{"compound": "MgPd3Pt2", "space_group": "#164", "method": "rSCAN", "remark": "doubtful: it includes the strain energy of another functional's geometry", "E_form [eV per atom]": -0.3}
{"compound": "AgInTe2", "space_group": "#115", "method": "PBEsol", "E_form [eV per atom]": -0.2, "experiment": "AgInTe2 (I-42d): formation enthalpy = -123 kJ/mol"}
{"compound": "Na2HPS4", "space_group": "Cm", "method": "HSE06", "E_form [eV per atom]": -0.7}
{"compound": "Ag6Si", "space_group": "C2/m", "method": "LDA", "remark": "doubtful: it includes the strain energy of another functional's geometry", "E_form [eV per atom]": 0.1}
{"compound": "Ba2YTaO6", "space_group": "C2/m", "method": "LDA", "remark": "doubtful: it includes the strain energy of another functional's geometry", "E_form [eV per atom]": -3.5}
{"compound": "ordered ReS1.5Se0.5", "space_group": "#6", "method": "vdW-DF-C09", "E_form [eV per atom]": -0.5}
{"compound": "Zr2Br5Cl", "space_group": "Amm2", "method": "rVV10", "E_form [eV per atom]": -1.7}
{"compound": "Hf2AuNi", "space_group": "#38", "method": "r2SCAN", "E_form [eV per atom]": -0.5}
{"compound": "CsKPdBr4", "space_group": "#119", "method": "HSE06", "E_form [eV per atom]": -1.4}
{"compound": "In3GaPSb3", "space_group": "Pm", "method": "optB88-vdW", "remark": "doubtful: it includes the strain energy of another functional's geometry", "E_form [eV per atom]": -0.1}
{"compound": "ordered BeS0.2Se0.8", "space_group": "#160", "method": "r2SCAN+D3(BJ)-ATM+SOC", "E_form [eV per atom]": -1.0}
{"compound": "Au2Ge2BiSb", "space_group": "#6", "method": "r2SCAN+SOC", "E_form [eV per atom]": 0.1}
{"compound": "ordered YSb0.2P0.8", "space_group": "#71", "method": "SevenNet-l3i5 (machine-learned potential)", "E_form [eV per atom]": -1.5}
{"compound": "Sc2Te3", "space_group": "#167", "method": "HSE06", "E_form [eV per atom]": -1.4}
{"compound": "BaB2SiO6", "space_group": "R-3", "method": "r2SCAN", "E_form [eV per atom]": -2.9}
{"compound": "ordered GeS1.5Te0.5", "space_group": "#156", "method": "HSE06", "remark": "doubtful: it includes the strain energy of another functional's geometry", "E_form [eV per atom]": -0.1}
{"compound": "Zr2CoSi2", "space_group": "#71", "method": "BEEF-vdW", "E_form [eV per atom]": -0.9}
{"compound": "MgSn2Bi2", "space_group": "#36", "method": "r2SCAN", "remark": "doubtful: it relaxed to a cell whose proportions differ from the given one's by over 8%", "E_form [eV per atom]": 0.0}
{"compound": "PdRh2Pt", "space_group": "#119", "method": "r2SCAN", "E_form [eV per atom]": 0.0}
{"compound": "ordered HgSe0.25Te0.75", "space_group": "#6", "method": "PET-OMat-S (machine-learned potential)", "E_form [eV per atom]": -0.2}
{"compound": "Ti4Mn", "space_group": "#87", "method": "HSE06", "E_form [eV per atom]": 0.2}
{"compound": "CuGeAsTe", "space_group": "R3m", "method": "r2SCAN", "E_form [eV per atom]": -0.1}
{"compound": "Nb2MoAl9", "space_group": "Fmmm", "method": "BLYP", "remark": "doubtful: it includes the strain energy of another functional's geometry", "E_form [eV per atom]": -0.4}
{"compound": "Y2B", "space_group": "#166", "method": "HSE06", "E_form [eV per atom]": 0.0}
{"compound": "Be2Zn2STe3", "space_group": "Pmm2", "method": "PBEsol", "E_form [eV per atom]": -0.4}
{"compound": "ordered Cd0.2Zn0.8Te", "space_group": "#156", "method": "MACE-MPA-0 (machine-learned potential)", "E_form [eV per atom]": -0.5}
{"compound": "NbTiMo2Si4", "space_group": "Pm", "method": "HSE06", "remark": "doubtful: it includes the strain energy of another functional's geometry", "E_form [eV per atom]": -0.5}
{"compound": "Zn2LaInSi", "space_group": "#107", "method": "PET-OMat-S (machine-learned potential)", "E_form [eV per atom]": -0.4}
{"compound": "Ga4AlN2P3", "space_group": "#160", "method": "HSE06", "E_form [eV per atom]": -0.3}
{"compound": "Cs2NaLiSe2", "space_group": "#115", "method": "PET-MAD-S 1.6 (machine-learned potential)", "E_form [eV per atom]": -1.3}
{"compound": "Ti4RhAu3", "space_group": "#139", "method": "HSE06", "E_form [eV per atom]": -0.4}
{"compound": "Ag3PS4", "space_group": "#215", "method": "r2SCAN-L", "E_form [eV per atom]": -0.2}